Calculated properties

otherwise clean Si(001)-2×1, with its top layer of Ge, reaction GeCl3* → GeCl2* + Cl* (decomposition of an adsorbed fragment; the group's Cl moves to a surface Ge atom that is two bonds from its site, and its Ge atom bonds to a surface Ge atom that is two bonds from its site) at the two atoms of one dimer (Ge-GeCl3 and Ge-Cl), 2.36 nm² cell / r²SCAN+rVV10 / ZPE correction to the barrier: -0.01 eV
pristine α-quartz SiO$_{2}$(0001) reconstructed to close the surface with siloxane bridges, reaction N2H4 → NHNH2* + H* (dissociative adsorption), 1.44 nm² surface cell / r²SCAN+rVV10 (remark: the saddle covers only part of the step; the saddle may be that of another motion) / zero-point vibrational energy (ZPVE) correction to the barrier from the adsorbed state: -0.09 eV / zero-point vibrational energy (ZPVE) correction to the transition state energy with respect to the isolated reactants: 0.01 eV
AlN(10$\bar{1}$0) with every surface Al capped by one NH$_{2}$ and every surface N by one H, reaction N-H* + AlH3(NMe3) → N-AlH2(NMe3)* + H2 (first ligand exchange), 0.93 nm² surface cell / r²SCAN+rVV10 / zero-point vibrational energy (ZPVE) correction to the barrier from the adsorbed state: -0.12 eV / zero-point vibrational energy (ZPVE) correction to the transition state energy with respect to the isolated reactants: -0.07 eV / ΔE$_{ZPE}$ for reactant adsorption before reaction: 0.05 eV
Ge(110) surface with each topmost Ge atom bonded to one F atom, etch step (*Ge)(*GeF)GeF2 + H2O(g) → (*Ge)GeF2(OH) + *GeHF (H2O breaking the Ge-Ge chain bond; once the site has reacted with 1 F2), 1.36 nm² supercell / r²SCAN+rVV10 / zero-point contribution to the activation barrier measured from the adsorbed reactant: -0.15 eV / zero-point correction to the barrier measured from the separated reactants: -0.04 eV / ΔZPE_ads (before reaction): 0.12 eV / change in zero-point energy from the separated reactants to the product: 0.03 eV
β-Si$_{3}$N$_{4}$(0001) with 6.0 Si-H and 6.0 NH per nm², etch step (*N)2(*NH)SiH + HF(g) + HF(g) → (*N)(*NH)SiHF + *NH + HF(g) (HF breaking the Si-N back bond (to *N), with a second HF as the proton's relay), 1.50 nm² supercell / r²SCAN+rVV10 / zero-point contribution to the activation barrier measured from the adsorbed reactant: 0.04 eV / zero-point correction to the barrier measured from the separated reactants: 0.20 eV / vibrational zero-point term in the energy of co-adsorption of both unreacted molecules: 0.16 eV / ZPVE term in ΔE$_{r}$ (sep. reactants → sep. products): 0.12 eV
bare monoclinic HfO$_{2}$($\bar{1}$11), reaction WCl5 → WCl4* + Cl* (dissociative adsorption), surface cell area 1.31 nm² / r²SCAN+rVV10 / ZPE contribution to the surface reaction barrier E$_{a}$, referenced to the adsorbed reactant: 0.00 eV / difference in zero-point energy between the transition state and the separated reactants: 0.04 eV / ΔE$_{ZPE}$ of adsorption, prior to reaction: 0.04 eV / zero-point vibrational energy (ZPVE) correction to the reaction energy of the product relative to the separated reactants: 0.05 eV
stepped 4H-SiC(000$\bar{1}$) surface with bilayer steps, H-terminated except at the reaction site, reaction H(g) + F* → HF(g) (abstraction by a radical) at a surface Si atom at a step's edge, neighbouring Si site occupied by H, cell area 2.62 nm² / r²SCAN+rVV10 / ZPE contribution to the surface reaction barrier E$_{a}$, referenced to the adsorbed reactant: 0.01 eV / difference in zero-point energy between the transition state and the separated reactants: 0.03 eV / ΔE$_{ZPE}$ of adsorption, prior to reaction: 0.02 eV
clean GaAs(001)-β2(2×4), reaction Si2H6(g) → SiH3* + SiH3* (dissociative adsorption) at the two atoms of one dimer (bare As and bare As), the dimer is a top one, 2.55 nm² cell / r²SCAN+rVV10 / ZPE contribution to the surface reaction barrier E$_{a}$, referenced to the adsorbed reactant: -0.02 eV / difference in zero-point energy between the transition state and the separated reactants: -0.01 eV / ΔE$_{ZPE}$ of adsorption, prior to reaction: 0.01 eV / zero-point vibrational energy (ZPVE) correction to the reaction energy of the product relative to the separated reactants: 0.02 eV
bare GeO$_{2}$ rutile (110), etch step CF3I(g) → CF3 (on 1 O) + I (on 1 Ge) (CF3I breaking its C-I bond), 1.07 nm² supercell / r²SCAN+rVV10 (remark: sensitive to the slab's thickness) / zero-point contribution to the activation barrier measured from the adsorbed reactant: -0.01 eV / zero-point correction to the barrier measured from the separated reactants: 0.00 eV / ΔZPE_ads (before reaction): 0.02 eV / change in zero-point energy from the separated reactants to the product: 0.05 eV
hydroxylated α-Al$_{2}$O$_{3}$(0001) with 15.3 bridging OH per nm², reaction O-H* + Si(NMe2)4 → O-Si(NMe2)3* + HNMe2 (first ligand exchange), 1.37 nm² surface cell / r²SCAN+rVV10 / zero-point vibrational energy (ZPVE) correction to the barrier from the adsorbed state: 0.02 eV / zero-point vibrational energy (ZPVE) correction to the transition state energy with respect to the isolated reactants: 0.01 eV / ΔE$_{ZPE}$ for reactant adsorption before reaction: 0.00 eV / reaction zero-point energy change ΔZPE (infinitely separated reactants to infinitely separated products): -0.05 eV
(110) surface of tantalum carrying 3.3 F per nm² on the terrace, etch step *TaF2 + *F → TaF3(g) (the Ta is an adatom, and takes F from the terrace), surface unit cell of 1.23 nm² / r²SCAN+rVV10 / ΔZPE of the barrier: -0.01 eV
(10$\bar{1}$0) surface of ruthenium carrying 1.1 Cl per nm² on the terrace, etch step *RuO + *Cl → RuOCl(g) (the Ru is an adatom, and takes Cl from the terrace), surface unit cell of 0.92 nm² / r²SCAN+rVV10 (remark: r2SCAN+rVV10's magnetism here may be an artefact; the saddle may be that of another motion) / ΔZPE of the barrier: -0.01 eV
Rh(111) with 4.0 Br per nm² on its terrace, etch step *RhBr2 + *Br → RhBr3(g) (the Rh is an adatom, and takes Br from the terrace), 0.99 nm² cell / r²SCAN+rVV10 (remark: r2SCAN+rVV10's magnetism here may be an artefact; the saddle may be that of another motion) / ΔZPE of the barrier: 0.00 eV
otherwise bare InAs(110), reaction AsH3(g) + CH3* → AsH2* + CH4(g) (exchange with a surface group; the molecule's H atom bonds to the surface group's C atom, and the rest of the molecule stays on the surface) at a surface In atom, neighbouring As site occupied by H, cell area 1.57 nm² / r²SCAN+rVV10 / ZPE contribution to the surface reaction barrier E$_{a}$, referenced to the adsorbed reactant: -0.07 eV / difference in zero-point energy between the transition state and the separated reactants: -0.02 eV / ΔE$_{ZPE}$ of adsorption, prior to reaction: 0.05 eV / change in the reaction energy on including ZPE, for separated reactants going to separated products: 0.07 eV